Simulation summary

[SCAN] Sn3Cr6NbGe3 (P3m1): density of electronic states g(E) within roughly 0.4 eV on either side of the Fermi level = 0.930 states/eV per atom
[r²SCAN] Al3Ti (I4/mmm), Au on the Al site (site 5 of 5), 8.33% Au: density of electronic states g(E) within roughly 0.4 eV on either side of the Fermi level = 0.453 states/eV per atom
[SCAN+rVV10] Zn3IrHf4 (Pmmm), neutral Ir-on-Hf antisite (next to 8 Zn), 32-atom cell: density of electronic states g(E) within roughly 0.4 eV on either side of the Fermi level = 0.612 states/eV per atom
[optPBE-vdW] BiCoLa3 (R-3m): density of electronic states g(E) within roughly 0.4 eV on either side of the Fermi level = 0.954 states/eV per atom
[HSE] ZrAsS (C2/m), neutral interstitial N atom, 30-atom cell: density of electronic states g(E) within roughly 0.4 eV on either side of the Fermi level = 0.091 states/eV per atom
[mBEEF] MgAg2AsS4 (I-4): density of electronic states g(E) within roughly 0.4 eV on either side of the Fermi level = 0.312 states/eV per atom
[r2SCAN+rVV10] PdSc3O (Cmcm): density of electronic states g(E) within roughly 0.4 eV on either side of the Fermi level = 0.749 states/eV per atom
[HSE] NbTa5As3P3 (P3m1), neutral vacancy on the As sublattice (site 2 of 3), 36-atom cell: density of electronic states g(E) within roughly 0.4 eV on either side of the Fermi level = 0.208 states/eV per atom
[OFR2] Al2Cu9Ge (P4/mmm): density of electronic states g(E) within roughly 0.4 eV on either side of the Fermi level = 0.300 states/eV per atom
[HSE] L12 TiPt3 (Pm-3m), Bi substituting for Pt, 1 in 24: density of electronic states g(E) within roughly 0.4 eV on either side of the Fermi level = 0.583 states/eV per atom
[r²SCAN] BaNi4Au8 (I4/mmm), neutral Ni-on-Au antisite (10-fold site), 26-atom cell: density of electronic states g(E) within roughly 0.4 eV on either side of the Fermi level = 0.899 states/eV per atom
[optPBE-vdW] half-Heusler NiMgSb, Ag on the Mg site, 1 in 8: density of electronic states g(E) within roughly 0.4 eV on either side of the Fermi level = 0.518 states/eV per atom
[r²SCAN] Nb2TaSi2 (P4/mbm), neutral vacancy on the Si sublattice, 30-atom cell: density of electronic states g(E) within roughly 0.4 eV on either side of the Fermi level = 0.441 states/eV per atom
[GGA-PBEsol] SnAg2 (C2/m): density of electronic states g(E) within roughly 0.4 eV on either side of the Fermi level = 0.325 states/eV per atom
[HISS] Au5MgAs (P4/mmm), neutral vacancy on the Au sublattice (10-fold site), 28-atom cell: density of electronic states g(E) within roughly 0.4 eV on either side of the Fermi level = 0.313 states/eV per atom
[r2SCAN+rVV10] monoclinic Pt3Si: density of electronic states g(E) within roughly 0.4 eV on either side of the Fermi level = 0.311 states/eV per atom